Simulation summary

Sc2Sn3N4 in Pmm2; r2SCAN+rVV10; formation enthalpy: -0.94 eV atom⁻¹
Cu2Te in C2/m, #12, spin-restricted; r2SCAN+rVV10; formation enthalpy: -0.05 eV atom⁻¹ [measured: Cu2Te (phase not stated): formation enthalpy = -10 kcal/mol (298 K)]
CrGaFe2O6 in R3, #146; r2SCAN+U; formation enthalpy: -1.97 eV atom⁻¹
ZrCaSe3 in P6/mmm, #191; r²SCAN; formation enthalpy: -1.64 eV atom⁻¹
Na2SeI6 in Fddd, #70; r2SCAN+rVV10; formation enthalpy: -0.60 eV atom⁻¹
Ga5As3P2 in Cmc21, #36; HSE; formation enthalpy: -0.47 eV atom⁻¹
In2GeO2 in P-421m, #113; r²SCAN; formation enthalpy: -1.23 eV atom⁻¹
MnSrO3 in C2221, #20; r2SCAN+U; formation enthalpy: -2.55 eV atom⁻¹